With AM05, we obtain for the (112̄0) surface of CdZnS₂ (P3m1, No. 156) (8.0 Å thick) (remark: doubtful: it includes the strain energy of another functional's geometry) a surface energy per unit area of 0.34 J m-2.

Calculations on the (112̄0) surface of NaGdSSe (R3m, No. 160) (8.1 Å thick) with GGA-PBEsol yield a surface energy per unit area of 0.78 J m-2.